Calculated properties

Within r²SCAN, the (10-10) surface of Ca2 Rh1 Zn6 (P-3m1) is found to have an adsorption energy of H by r2SCAN of -0.23 eV, an adsorption energy of CO by r2SCAN of -1.178 eV and an adsorption energy of H less that of CO by r2SCAN of 0.95 eV.

Within r²SCAN, the (102) surface of As2 Co2 Pr1 (I4/mmm) is found to have a surface energy of 1.03 J/m².

Br16 Cl8 Mo7 Se1 (Cm) was studied in r²SCAN+U+rVV10, where its largest atomic moment equals 2.13 μB, its magnetisation equals 0.00 T and its lead of parallel spins over the best other order equals -110 meV per magnetic atom.

Within r²SCAN, a neutral missing Mn atom (v_{Mn}) in Mn2 Ni5 Si1 (P4/mmm) is found to have a change of the net moment by a vacancy of -4.37 μB.

Mg3Al14O24 (Cm) was studied in r²SCAN, where its calculated least direct gap equals 5.54 eV.

Within r²SCAN+rVV10, Ag3 Hg2 In3 Te8 (P-4) is found to have a volume of 33.8 Å³ per atom.

Within r²SCAN, the (001) surface of HfMoNi6 (Pmm2) (remark: on the second side of (001), with the saddle 0.58 eV below the gas) is found to have a barrier to splitting gaseous H2 in r2SCAN of 0 eV.

Bi1 Te1 Zr3 (P4/nmm) was studied in r²SCAN+rVV10, where its density equals 7.94 g/cm³, its energy above competing phases equals 142 meV/atom, its cohesive energy equals 5.15 eV/atom and its states at Fermi level equals 0.67 per eV per atom.

Au8 Ca1 Pd4 (I4/mmm) was studied in RPBE (remark: +1.02 eV on another face), where its adsorption energy of O by RPBE equals 1.291 eV.

Within r²SCAN, Al7 O48 Re1 Y24 (P1) (remark: the magnetic order is undecided) is found to have a magnetic moment of 0.03 μB per atom.

Er1 Ni1 Si1 (Pnma) was studied in r²SCAN, where its density equals 8.57 g/cm³, its energy above competing phases equals -29 meV/atom and its states at Fermi level equals 0.53 per eV per atom.

Within derived from a search for surface states (r²SCAN), orthorhombic beryllium silicon nitride (Pna2_1) (remark: may differ on a face or cut of like energy) is found to have a share of the crystal's semilocal gap that the face keeps of 72 %.